Relaxed structures from a DFT study of Zn on Sn's site beside a vacancy of S in free-standing monolayer 1T-SnS2

They can include metastable forms and reference structures, such as a clean host or a free molecule. Learned potentials proposed many of the starting structures, and made any amorphous part.

A slab (S71Sn35Zn), relaxed in HSE06:
107
Lattice="21.9573 0 0 -10.9787 19.0156 0 0 0 19" pbc="T T F"
S 3.812 4.305 7.932
S 18.142 4.304 7.947
S -0.003 4.192 8.021
S 5.483 1.047 8.132
S 7.362 4.227 8.123
S 14.602 4.226 8.138
S -1.847 7.396 8.067
S 1.847 7.397 8.064
S 5.527 7.426 8.1
S 9.165 7.404 8.148
S 16.433 7.422 8.107
S -3.664 10.562 8.129
S 0.003 10.559 8.117
S 3.669 10.565 8.134
S 14.631 10.566 8.149
S -5.486 13.729 8.14
S -1.824 13.727 8.141
S 1.834 13.729 8.149
S 10.977 16.785 8.074
S -7.313 16.904 8.117
S -3.653 16.894 8.138
S 7.315 16.908 8.138
S 16.48 1.047 8.157
S 1.739 1.062 8.195
S 9.156 1.052 8.156
S 12.813 1.052 8.167
S 20.217 1.065 8.207
S 10.983 4.226 8.16
S 12.798 7.402 8.152
S 7.328 10.571 8.153
S 10.98 10.567 8.164
S 5.491 13.732 8.156
S 9.14 13.719 8.166
S 12.817 13.716 8.158
S 0.007 16.895 8.156
S 3.662 16.896 8.158
Sn 2.046 3.234 9.216
Sn 19.912 3.237 9.228
Zn 10.98 18.723 9.448
Sn 5.55 3.147 9.547
Sn 0.001 6.325 9.468
Sn 3.698 6.367 9.499
Sn 18.263 6.368 9.509
Sn 16.41 3.148 9.571
Sn 9.164 3.161 9.605
Sn 12.797 3.162 9.614
Sn 7.339 6.345 9.575
Sn 10.98 6.343 9.611
Sn 14.621 6.346 9.586
Sn -1.829 9.509 9.555
Sn 1.834 9.509 9.556
Sn 5.506 9.522 9.585
Sn 9.156 9.522 9.61
Sn 12.804 9.522 9.612
Sn 16.455 9.523 9.583
Sn -7.329 12.691 9.6
Sn -3.664 12.684 9.586
Sn 0.003 12.677 9.588
Sn 3.669 12.683 9.599
Sn 7.333 12.691 9.612
Sn 10.98 12.697 9.615
Sn -1.832 15.842 9.597
Sn 1.837 15.842 9.61
Sn -5.509 15.855 9.584
Sn 5.514 15.855 9.605
Sn 9.18 15.879 9.598
Sn 12.782 15.878 9.586
Sn -7.386 18.998 9.594
Sn -3.669 19 9.586
Sn 0.002 19.003 9.609
Sn 3.675 19 9.608
Sn 7.39 19 9.618
S 3.622 2.191 10.938
S -1.807 5.159 10.862
S 1.813 5.154 10.853
S 7.32 2.114 11.042
S 18.343 2.194 10.959
S 5.47 5.276 10.973
S 9.141 5.281 11.049
S 16.49 5.281 10.989
S -3.639 8.417 11.005
S 0.002 8.389 10.975
S 3.643 8.412 11.002
S 7.311 8.439 11.041
S 14.649 8.444 11.045
S -5.479 11.611 11.042
S -1.824 11.598 11.026
S 1.826 11.595 11.03
S -7.317 14.795 11.034
S -3.662 14.789 11.037
S -0.001 14.779 11.048
S -9.175 17.976 10.998
S -5.493 17.976 11.029
S -1.834 17.956 11.048
S 9.188 17.979 11.011
S 10.977 2.108 11.066
S 14.637 2.116 11.061
S 12.814 5.283 11.057
S 10.979 8.446 11.062
S 5.483 11.607 11.051
S 9.149 11.612 11.068
S 12.815 11.614 11.064
S 3.664 14.787 11.054
S 7.326 14.794 11.051
S 10.985 14.781 11.068
S 1.832 17.956 11.06
S 5.498 17.975 11.053

A slab (S71Sn35Zn, charge +1, net moment 1 μB), relaxed in HSE06:
107
Lattice="21.9573 0 0 -10.9787 19.0156 0 0 0 19" pbc="T T F"
S 1.99 1.16 7.575
S 3.845 4.385 7.632
S -7.268 16.912 7.685
S 10.971 16.864 7.684
S 5.57 1.107 7.762
S 7.391 4.286 7.844
S 1.841 7.41 7.844
S -3.646 10.533 7.843
S 14.645 10.546 7.842
S -5.458 13.718 7.769
S -1.815 13.726 7.821
S 12.831 13.697 7.771
S -3.626 16.925 7.78
S 9.188 1.098 7.865
S -0.064 4.139 7.907
S 18.208 4.222 7.915
S 11.005 4.259 7.926
S -1.839 7.35 7.886
S 12.81 7.407 7.911
S 16.463 7.385 7.892
S 5.539 7.477 7.88
S 9.173 7.45 7.921
S 0.006 10.548 7.865
S 3.677 10.587 7.935
S 10.965 10.587 7.911
S 1.827 13.735 7.896
S 0.004 16.925 7.868
S 12.837 1.083 7.97
S 14.643 4.213 7.986
S 7.326 10.615 7.975
S 9.063 13.729 7.994
S 3.637 16.937 7.975
S 5.49 13.754 8.054
S 7.267 16.893 8.112
S 16.521 1.043 8.15
S 20.341 1.015 8.489
Zn -10.583 18.931 8.753
Sn 2.074 3.273 8.864
Sn 3.684 0.021 9.137
Sn 9.318 15.862 9.147
Sn 5.566 3.196 9.226
Sn -7.289 12.697 9.234
Sn -9.067 15.878 9.158
Sn -5.458 15.859 9.191
Sn 7.332 0.017 9.258
Sn 9.164 3.198 9.343
Sn 0.029 6.333 9.3
Sn 3.705 6.399 9.269
Sn 7.348 6.378 9.339
Sn -5.485 9.524 9.308
Sn -1.823 9.506 9.311
Sn 1.823 9.516 9.331
Sn 12.831 9.529 9.339
Sn -3.651 12.682 9.256
Sn -0.018 12.681 9.309
Sn 11.058 12.685 9.341
Sn -1.842 15.853 9.272
Sn 10.954 0.016 9.352
Sn 12.781 3.195 9.425
Sn 19.916 3.245 9.351
Sn 10.985 6.37 9.38
Sn 14.627 6.366 9.378
Sn 18.271 6.37 9.358
Sn 5.49 9.531 9.399
Sn 9.167 9.538 9.408
Sn 3.611 12.687 9.408
Sn 1.766 15.851 9.361
Sn 14.575 0.013 9.492
Sn 16.392 3.182 9.524
Sn 7.292 12.639 9.486
Sn 5.361 15.886 9.48
Sn 7.231 19.006 9.755
S -9.205 18.067 10.481
S 3.589 2.177 10.557
S 1.875 5.165 10.609
S -7.265 14.84 10.644
S -5.519 17.993 10.639
S 7.292 2.132 10.738
S 5.483 5.28 10.713
S -5.476 11.65 10.72
S -1.844 11.62 10.745
S -3.674 14.808 10.693
S 11.184 14.817 10.668
S -1.883 17.966 10.745
S 10.932 2.132 10.829
S -1.762 5.244 10.801
S 9.141 5.309 10.807
S 12.799 5.328 10.848
S 0.006 8.419 10.766
S 3.641 8.43 10.794
S -3.641 8.462 10.784
S 7.323 8.468 10.833
S 11.005 8.491 10.825
S 14.658 8.491 10.795
S 1.779 11.598 10.805
S 12.874 11.643 10.764
S -0.07 14.788 10.769
S 1.719 17.958 10.848
S 14.557 2.146 10.941
S 16.462 5.356 10.855
S 5.447 11.613 10.903
S 9.201 11.672 10.857
S 3.507 14.773 10.868
S 18.257 2.336 11.036
S 5.247 17.91 11.046
S 6.918 14.749 11.182
S 8.347 16.177 11.425

A slab (S71Sn35Zn, charge -1, net moment 1 μB), relaxed in HSE06:
107
Lattice="21.9573 0 0 -10.9787 19.0156 0 0 0 19" pbc="T T F"
S 3.836 4.34 7.88
S 1.739 1.097 8.048
S 0.02 4.286 7.977
S 10.951 16.738 7.99
S -7.328 16.9 8.033
S 5.485 1.06 8.052
S 9.154 1.058 8.114
S 7.373 4.237 8.084
S 11.008 4.224 8.148
S -1.857 7.41 8.111
S 1.836 7.422 8.072
S 5.526 7.435 8.084
S 9.177 7.398 8.132
S 10.988 10.549 8.143
S 14.646 10.543 8.141
S -3.667 10.565 8.127
S -0.012 10.574 8.109
S 3.664 10.571 8.12
S 7.327 10.562 8.136
S -5.495 13.728 8.1
S -1.837 13.734 8.111
S 1.821 13.733 8.123
S 5.477 13.721 8.133
S 9.128 13.698 8.132
S 12.816 13.694 8.11
S -3.663 16.9 8.083
S -0.006 16.902 8.122
S 3.644 16.898 8.14
S 7.284 16.888 8.118
S 16.469 1.049 8.187
S 20.141 0.997 8.16
S 12.814 1.053 8.157
S 14.664 4.213 8.192
S 18.309 4.209 8.195
S 12.829 7.382 8.165
S 16.48 7.373 8.174
Sn 2.003 3.278 9.095
Zn 10.912 18.745 9.267
Sn 3.551 0.009 9.473
Sn 5.525 3.158 9.482
Sn -0.012 6.325 9.508
Sn 7.338 6.344 9.549
Sn 3.682 6.377 9.486
Sn 1.826 9.517 9.548
Sn -5.53 15.87 9.52
Sn 12.759 15.889 9.511
Sn -3.692 19.011 9.526
Sn 20.114 3.101 9.579
Sn 9.163 3.163 9.568
Sn 12.821 3.156 9.616
Sn -3.642 6.327 9.631
Sn 10.994 6.335 9.602
Sn 14.655 6.325 9.632
Sn -5.488 9.509 9.595
Sn -1.832 9.507 9.569
Sn 5.501 9.52 9.572
Sn 9.159 9.514 9.592
Sn 12.816 9.508 9.602
Sn -3.676 12.688 9.561
Sn -0.009 12.682 9.565
Sn 3.659 12.684 9.576
Sn 7.326 12.683 9.589
Sn 10.978 12.691 9.576
Sn 14.624 12.69 9.566
Sn 1.827 15.846 9.579
Sn 5.502 15.847 9.585
Sn -1.848 15.851 9.556
Sn 9.163 15.874 9.555
Sn -0.005 19.009 9.578
Sn 3.677 19.001 9.611
Sn 7.387 18.989 9.626
Sn 16.482 3.13 9.662
S 3.575 2.197 10.831
S 1.845 5.158 10.838
S 5.475 5.272 10.939
S -9.233 18.02 10.865
S -5.536 17.996 10.945
S 7.293 2.117 10.984
S 10.957 2.105 11.04
S 9.139 5.275 11.023
S 0.025 8.438 10.987
S 3.657 8.424 10.994
S 7.318 8.435 11.022
S 10.98 8.443 11.049
S -3.653 8.473 11.044
S -5.496 11.64 11.023
S -1.834 11.626 11.013
S 1.825 11.616 11.013
S 5.481 11.605 11.032
S 9.154 11.606 11.041
S 12.811 11.618 11.035
S -7.341 14.822 10.973
S -3.687 14.811 10.992
S -0.018 14.791 11.015
S 3.648 14.779 11.029
S 7.32 14.77 11.025
S 10.985 14.776 11.014
S 1.808 17.95 11.038
S 5.476 17.932 11.049
S 9.184 17.926 10.988
S -1.862 17.965 11.001
S 14.609 2.097 11.084
S 18.245 2.065 11.12
S 12.804 5.276 11.068
S 16.479 5.278 11.086
S -1.781 5.37 11.051
S 14.643 8.453 11.06

A slab (S71Sn35Zn, charge -1, net moment 1 μB), relaxed in HSE06:
107
Lattice="21.9573 0 0 -10.9787 19.0156 0 0 0 19" pbc="T T F"
S 3.815 4.31 7.94
S 18.144 4.309 7.932
S 0.003 4.176 7.995
S 10.979 16.777 8.036
S 1.748 1.068 8.149
S 5.498 1.055 8.127
S 16.461 1.053 8.124
S 20.215 1.065 8.149
S 7.361 4.219 8.128
S 14.596 4.219 8.124
S -1.864 7.409 8.068
S 1.865 7.408 8.07
S 5.516 7.429 8.112
S 16.442 7.429 8.108
S -3.666 10.557 8.138
S 0 10.564 8.125
S 3.667 10.556 8.139
S -5.494 13.733 8.144
S -1.82 13.733 8.147
S 1.82 13.733 8.146
S 5.493 13.732 8.142
S 9.133 13.716 8.148
S 12.824 13.716 8.148
S -7.31 16.899 8.106
S -3.655 16.896 8.142
S 3.654 16.895 8.139
S 7.311 16.899 8.104
S 9.144 1.058 8.157
S 12.813 1.057 8.155
S 10.978 4.23 8.16
S 9.171 7.406 8.155
S 12.785 7.407 8.153
S 7.325 10.567 8.154
S 10.979 10.558 8.162
S 14.631 10.568 8.154
S 0 16.888 8.153
Sn 2.037 3.237 9.21
Sn 19.922 3.236 9.204
Zn 10.98 18.739 9.375
Sn 16.414 3.151 9.546
Sn 0 6.322 9.476
Sn 3.69 6.368 9.515
Sn 18.267 6.368 9.509
Sn 5.544 3.151 9.553
Sn 9.161 3.165 9.609
Sn 12.797 3.165 9.606
Sn 7.334 6.346 9.588
Sn 10.979 6.344 9.617
Sn 14.623 6.346 9.584
Sn -1.829 9.506 9.565
Sn 1.829 9.506 9.567
Sn 5.502 9.522 9.595
Sn 9.153 9.521 9.616
Sn 12.804 9.521 9.615
Sn 16.455 9.522 9.593
Sn -7.33 12.693 9.603
Sn -3.666 12.683 9.597
Sn 0 12.677 9.596
Sn 3.665 12.682 9.596
Sn 7.33 12.693 9.602
Sn 10.978 12.698 9.603
Sn -1.836 15.844 9.603
Sn 1.835 15.844 9.601
Sn -5.512 15.859 9.585
Sn 5.512 15.858 9.582
Sn 9.179 15.885 9.567
Sn 12.777 15.886 9.568
Sn -7.393 19.008 9.575
Sn -3.674 19.004 9.59
Sn 0 19.006 9.605
Sn 3.674 19.004 9.587
Sn 7.393 19.007 9.574
S 3.608 2.193 10.934
S 18.349 2.195 10.929
S -1.834 5.151 10.864
S 1.832 5.151 10.868
S 7.317 2.114 11.049
S 14.642 2.114 11.044
S 5.458 5.272 10.989
S 16.5 5.271 10.983
S -3.645 8.417 11.013
S -0.002 8.409 10.991
S 3.645 8.419 11.016
S -1.819 11.597 11.038
S 1.818 11.598 11.038
S -7.329 14.805 11.03
S -3.669 14.801 11.045
S 3.668 14.801 11.043
S 7.328 14.804 11.028
S 10.978 14.794 11.047
S -9.203 17.988 10.966
S -5.498 17.976 11.027
S 5.497 17.976 11.024
S 9.199 17.985 10.967
S 10.98 2.118 11.066
S 9.153 5.279 11.06
S 12.807 5.279 11.058
S 10.979 8.45 11.068
S 7.313 8.456 11.055
S 14.645 8.455 11.053
S -5.495 11.614 11.052
S 5.494 11.614 11.052
S 9.143 11.619 11.064
S 12.814 11.618 11.063
S 0 14.784 11.051
S -1.843 17.956 11.052
S 1.844 17.956 11.05

A slab (S71Sn35Zn, charge -2), relaxed in HSE06:
107
Lattice="21.9573 0 0 -10.9787 19.0156 0 0 0 19" pbc="T T F"
S 3.838 4.362 7.791
S 1.753 1.131 7.872
S 5.492 1.075 7.928
S 0.032 4.361 7.898
S 10.927 16.705 7.861
S -7.338 16.898 7.898
S 9.158 1.068 8.026
S 7.385 4.245 7.996
S 1.825 7.441 8.016
S 5.528 7.44 8.007
S -0.029 10.588 8.031
S 3.662 10.578 8.035
S -5.499 13.728 8.001
S -1.848 13.744 8.02
S 1.811 13.743 8.031
S 5.466 13.715 8.045
S 9.12 13.684 8.041
S 12.815 13.676 8.004
S -3.668 16.91 7.975
S -0.013 16.915 8.035
S 7.261 16.876 8.045
S 20.093 0.978 8.118
S 12.819 1.06 8.103
S 11.033 4.223 8.094
S -1.872 7.414 8.095
S 9.189 7.392 8.064
S 12.858 7.364 8.129
S 10.996 10.532 8.067
S 14.658 10.521 8.077
S -3.668 10.565 8.066
S 7.327 10.554 8.056
S 3.631 16.909 8.064
S 16.468 1.062 8.171
S 14.72 4.204 8.204
S 16.518 7.331 8.189
S 18.458 4.134 8.393
Sn 1.957 3.311 8.976
Zn 10.886 18.76 9.062
Sn 3.525 0.031 9.313
Sn 7.274 0.007 9.419
Sn 5.505 3.173 9.372
Sn 3.666 6.389 9.41
Sn -5.544 15.882 9.401
Sn 12.742 15.896 9.382
Sn 10.972 0.001 9.503
Sn 9.162 3.167 9.489
Sn -0.032 6.313 9.492
Sn 7.335 6.344 9.47
Sn 11.008 6.33 9.546
Sn -1.831 9.504 9.524
Sn 1.82 9.527 9.466
Sn 5.496 9.519 9.493
Sn 9.162 9.508 9.517
Sn 12.827 9.498 9.54
Sn -3.681 12.693 9.477
Sn -0.015 12.689 9.474
Sn 3.651 12.686 9.487
Sn 7.319 12.676 9.503
Sn 10.977 12.685 9.481
Sn 14.622 12.692 9.472
Sn 5.492 15.841 9.505
Sn -1.858 15.86 9.459
Sn 1.821 15.853 9.491
Sn 9.143 15.87 9.462
Sn 12.844 3.153 9.578
Sn 14.688 6.309 9.633
Sn -5.475 9.501 9.552
Sn 3.687 19.005 9.566
Sn 7.397 18.985 9.588
Sn 16.552 3.113 9.712
Sn -3.593 6.294 9.696
Sn -1.628 2.942 9.893
S 3.546 2.196 10.695
S -9.278 18.052 10.691
S 1.88 5.173 10.777
S -5.568 18.011 10.813
S 7.271 2.121 10.881
S 5.478 5.273 10.851
S 3.671 8.439 10.92
S 7.321 8.436 10.944
S 0.057 8.491 10.929
S 1.826 11.639 10.926
S 5.479 11.603 10.947
S 12.809 11.625 10.949
S -5.511 11.674 10.945
S -1.838 11.655 10.937
S 7.313 14.743 10.941
S -7.36 14.847 10.854
S -3.705 14.831 10.889
S -0.031 14.802 10.922
S 3.635 14.771 10.944
S 10.989 14.772 10.903
S 9.166 17.86 10.936
S -1.884 17.972 10.905
S 10.937 2.103 10.973
S 9.135 5.274 10.95
S 12.793 5.274 11.036
S 10.978 8.445 10.984
S -3.666 8.537 11.025
S 14.638 8.468 11.024
S 9.156 11.602 10.955
S 1.79 17.942 10.967
S 5.458 17.886 10.99
S 14.584 2.08 11.064
S 16.473 5.281 11.133
S 18.159 1.936 11.209
S -1.74 5.586 11.17

A slab (S71Sn35Zn, charge +2), relaxed in r2SCAN+rVV10:
107
Lattice="21.931 0 0 -10.9655 18.9928 0 0 0 19" pbc="T T F"
S 11.04 16.84 7.642
S 1.954 1.147 7.746
S 3.795 4.344 7.834
S 5.54 1.074 7.947
S 7.288 10.477 7.936
S 9.055 13.708 7.894
S 12.838 13.675 7.872
S -7.238 16.871 7.851
S 9.152 1.062 8.039
S 7.35 4.241 7.993
S 10.965 4.23 8.046
S 5.491 7.425 8.021
S 9.147 7.385 8.005
S 12.796 7.381 8.035
S 10.957 10.534 7.955
S 14.648 10.519 8.003
S -5.432 13.687 7.985
S -3.613 16.874 8.004
S 12.777 1.07 8.083
S -0.097 4.084 8.132
S 14.611 4.215 8.102
S 18.204 4.187 8.102
S -1.828 7.326 8.127
S 1.811 7.386 8.07
S 16.46 7.361 8.085
S -3.622 10.511 8.082
S 0.012 10.538 8.124
S 3.661 10.591 8.126
S -1.788 13.696 8.085
S 0.02 16.872 8.094
S 7.222 16.96 8.108
S 16.478 1.059 8.194
S 1.861 13.722 8.157
S 5.518 13.829 8.213
S 3.667 16.883 8.169
S 20.27 0.895 8.711
Zn -10.577 18.829 8.836
Sn 2.046 3.224 9.103
Sn 9.306 15.9 9.065
Sn 7.318 12.507 9.314
Sn 11.012 12.662 9.345
Sn -9.09 15.843 9.27
Sn -7.313 18.98 9.319
Sn 5.536 3.162 9.418
Sn -7.29 12.662 9.417
Sn -5.467 15.823 9.417
Sn 10.924 0.002 9.543
Sn 9.133 3.171 9.506
Sn 7.323 6.336 9.475
Sn 10.961 6.343 9.505
Sn 14.598 6.346 9.541
Sn 3.684 6.36 9.473
Sn -5.481 9.499 9.527
Sn 5.474 9.483 9.53
Sn 9.16 9.481 9.453
Sn 12.807 9.505 9.467
Sn -3.644 12.655 9.52
Sn -1.833 15.823 9.532
Sn -3.662 18.985 9.469
Sn 14.527 0.042 9.584
Sn 12.742 3.193 9.551
Sn 16.349 3.168 9.638
Sn 19.894 3.196 9.564
Sn 0.013 6.309 9.563
Sn 18.245 6.345 9.588
Sn -1.821 9.486 9.587
Sn 1.824 9.497 9.579
Sn 0 12.66 9.598
Sn 3.649 12.678 9.647
Sn 1.802 15.839 9.617
Sn 5.439 15.921 9.718
Sn 7.18 18.954 9.776
S -9.28 18 10.62
S 10.944 14.809 10.692
S 3.561 2.122 10.784
S 9.129 11.696 10.85
S -7.35 14.804 10.834
S 7.27 2.115 10.945
S 1.856 5.133 10.856
S 5.476 5.256 10.912
S 7.331 8.463 10.946
S 10.959 8.489 10.946
S 12.777 11.642 10.882
S -5.55 17.951 10.868
S 10.919 2.127 11.004
S 9.121 5.297 10.964
S 12.761 5.314 11.005
S 16.432 5.289 11.05
S -3.656 8.428 11.042
S 0.01 8.393 11.044
S 3.667 8.417 11.008
S 14.606 8.463 10.982
S -5.505 11.622 10.958
S -1.839 11.598 11.037
S 5.58 11.646 10.989
S -3.689 14.781 10.959
S -1.88 17.945 10.986
S 14.524 2.15 11.07
S -1.796 5.186 11.058
S 1.831 11.586 11.077
S -0.025 14.774 11.053
S 3.651 14.781 11.125
S 1.755 17.964 11.053
S 18.217 2.123 11.166
S 8.575 17.088 11.22
S 5.277 18.05 11.165
S 7.371 15.384 11.358

A slab (S71Sn35Zn, charge +2), relaxed in rev-vdW-DF2:
107
Lattice="22.0974 0 0 -11.0487 19.1369 0 0 0 19" pbc="T T F"
S 11.139 16.976 7.596
S 1.969 1.156 7.716
S 3.824 4.385 7.815
S 12.943 13.773 7.842
S -7.282 16.997 7.815
S 5.588 1.085 7.918
S 7.342 10.575 7.947
S 11.041 10.61 7.944
S 9.118 13.81 7.875
S 9.227 1.072 8.022
S 7.409 4.278 7.976
S 11.053 4.264 8.04
S 9.218 7.447 7.998
S 12.897 7.435 8.032
S 5.535 7.491 8.016
S 14.765 10.592 7.992
S -5.467 13.785 7.963
S -3.633 17.001 7.98
S 12.878 1.079 8.08
S -0.102 4.118 8.119
S 14.727 4.244 8.106
S 18.344 4.214 8.11
S -1.843 7.38 8.128
S 1.825 7.446 8.066
S 16.589 7.411 8.087
S -3.646 10.585 8.077
S 0.013 10.616 8.124
S 3.689 10.671 8.13
S -1.798 13.796 8.074
S 0.025 17 8.084
S 7.262 17.086 8.1
S 16.605 1.065 8.2
S 1.872 13.824 8.155
S 5.547 13.924 8.204
S 3.693 17.008 8.166
S 20.408 0.893 8.681
Zn -10.662 18.979 8.827
Sn 9.392 16.028 9.025
Sn 2.062 3.25 9.097
Sn 11.102 12.758 9.343
Sn -9.149 15.96 9.25
Sn -7.364 19.123 9.303
Sn 5.579 3.188 9.412
Sn 7.373 12.622 9.351
Sn -7.341 12.757 9.414
Sn -5.503 15.942 9.407
Sn 9.203 3.197 9.51
Sn 3.714 6.411 9.483
Sn 7.38 6.388 9.483
Sn 11.044 6.394 9.518
Sn -5.52 9.569 9.543
Sn 9.228 9.559 9.468
Sn 12.907 9.577 9.478
Sn -3.67 12.749 9.526
Sn -1.846 15.942 9.535
Sn -3.688 19.13 9.464
Sn 11.008 0.002 9.552
Sn 14.637 0.039 9.604
Sn 12.84 3.217 9.569
Sn 20.051 3.211 9.583
Sn 0.015 6.355 9.578
Sn 14.711 6.393 9.562
Sn 18.386 6.389 9.613
Sn -1.833 9.556 9.606
Sn 1.839 9.568 9.6
Sn 5.519 9.561 9.552
Sn -0.001 12.755 9.614
Sn 1.812 15.957 9.634
Sn 16.475 3.189 9.665
Sn 3.673 12.773 9.668
Sn 5.471 16.029 9.731
Sn 7.229 19.089 9.799
S -9.351 18.136 10.616
S 11.036 14.924 10.691
S 3.589 2.136 10.792
S -7.403 14.92 10.842
S 1.875 5.167 10.879
S 5.52 5.293 10.935
S 12.879 11.734 10.903
S 9.211 11.791 10.883
S -5.592 18.088 10.875
S 7.322 2.131 10.96
S 10.999 2.142 11.033
S 9.189 5.337 10.991
S 12.857 5.356 11.042
S 3.697 8.479 11.045
S 7.39 8.527 10.981
S 14.718 8.528 11.017
S 11.044 8.557 10.978
S -5.547 11.713 10.983
S 5.621 11.741 11.036
S -3.719 14.896 10.978
S -1.898 18.082 11.007
S 14.632 2.163 11.111
S -1.803 5.22 11.095
S 16.558 5.327 11.094
S -3.683 8.491 11.081
S 0.011 8.454 11.082
S -1.856 11.687 11.07
S 1.841 11.673 11.117
S -0.031 14.887 11.084
S 1.765 18.1 11.087
S 18.364 2.131 11.208
S 3.667 14.891 11.164
S 8.628 17.147 11.24
S 5.311 18.18 11.206
S 7.394 15.468 11.404

A slab (S71Sn35Zn, charge +1, net moment 1 μB), relaxed in r2SCAN+rVV10:
107
Lattice="21.931 0 0 -10.9655 18.9928 0 0 0 19" pbc="T T F"
S 3.775 4.277 7.949
S 18.162 4.276 7.934
S 10.969 16.786 7.947
S 9.123 13.676 8.05
S 12.811 13.677 8.049
S 12.796 1.049 8.124
S 5.468 1.054 8.107
S 9.136 1.05 8.131
S 16.467 1.052 8.093
S 0.004 4.171 8.06
S 7.34 4.217 8.099
S 10.965 4.214 8.116
S 14.592 4.217 8.085
S -1.828 7.381 8.072
S 1.837 7.38 8.079
S 5.505 7.403 8.085
S 9.146 7.382 8.101
S 12.785 7.383 8.095
S 16.43 7.405 8.071
S 0.003 10.547 8.115
S 3.657 10.548 8.116
S 7.309 10.543 8.099
S 10.966 10.533 8.084
S 14.624 10.544 8.092
S -3.652 10.55 8.11
S -5.476 13.715 8.102
S -1.823 13.716 8.128
S 1.827 13.714 8.128
S 5.48 13.712 8.101
S -7.298 16.9 8.059
S -3.653 16.884 8.122
S 0.001 16.879 8.136
S 3.656 16.881 8.115
S 7.303 16.898 8.053
S 1.713 1.048 8.183
S 20.224 1.047 8.173
Sn 2.027 3.242 9.292
Sn 19.908 3.242 9.281
Zn 10.967 18.736 9.288
Sn 16.396 3.155 9.534
Sn 0.002 6.339 9.523
Sn 14.605 6.338 9.549
Sn 3.69 6.367 9.526
Sn 18.245 6.367 9.511
Sn 10.968 12.659 9.526
Sn 9.175 15.825 9.455
Sn 12.76 15.826 9.457
Sn 5.539 3.155 9.551
Sn 9.153 3.16 9.59
Sn 12.782 3.16 9.582
Sn 7.33 6.337 9.563
Sn 10.967 6.332 9.577
Sn -1.827 9.506 9.57
Sn 1.831 9.505 9.575
Sn 5.498 9.51 9.574
Sn 9.144 9.5 9.566
Sn 12.791 9.5 9.561
Sn 16.437 9.51 9.564
Sn -3.659 12.667 9.584
Sn 0.002 12.665 9.597
Sn 3.663 12.667 9.585
Sn 7.325 12.665 9.554
Sn 14.61 12.665 9.551
Sn -5.498 15.826 9.562
Sn -1.83 15.822 9.601
Sn 1.833 15.822 9.598
Sn 5.502 15.826 9.556
Sn -7.343 18.972 9.564
Sn -3.66 18.98 9.588
Sn 0.002 18.983 9.598
Sn 3.664 18.981 9.577
Sn 7.346 18.972 9.553
S -1.812 5.17 10.916
S 1.812 5.17 10.925
S -9.253 17.981 10.909
S 9.255 17.984 10.904
S 14.636 2.108 11.04
S 3.599 2.154 10.964
S 18.334 2.154 10.95
S 5.465 5.266 10.999
S 9.135 5.274 11.046
S 12.804 5.274 11.038
S 16.47 5.265 10.982
S -3.646 8.414 11.021
S 0 8.402 11.023
S 3.648 8.417 11.032
S 7.311 8.434 11.036
S 10.969 8.44 11.035
S 14.626 8.432 11.026
S -5.493 11.609 11.036
S 5.496 11.612 11.041
S 9.148 11.61 11.019
S 12.788 11.609 11.017
S -7.353 14.805 10.992
S -3.673 14.775 11.049
S 3.678 14.778 11.046
S 7.356 14.808 10.99
S 10.967 14.772 10.965
S -5.518 17.944 11.041
S 5.522 17.946 11.031
S 7.301 2.107 11.053
S 10.97 2.106 11.062
S -1.829 11.594 11.051
S 1.832 11.596 11.053
S 0.003 14.769 11.066
S -1.836 17.937 11.065
S 1.844 17.938 11.06
